Formula, Theory, Remark, Log10 of the forward rate constant in s⁻¹ (200 °C), Log10 of the forward rate constant in s⁻¹ (300 °C), Log10 of the forward rate constant in s⁻¹ (400 °C), "Log10 of the backward rate constant in s⁻¹ (300 °C, per site at unit coverages)"
decomposition of surface-bound CNC(CH₃)NCHO to surface-bound CHNC(CH₃)NC and oxygen adatom on Ir(111), harmonic transition-state theory on r2SCAN+rVV10//rev-vdW-DF2, the same calculation in rev-vdW-DF2 missed its lab check on barriers, 1.5, 3.5, 4.8, 4.5